Calculated properties

MACE-MPA-0 (machine-learned potential) gives AlGa2Fe6 (C2/m, #12) an enthalpy of formation of -0.12 eV per atom.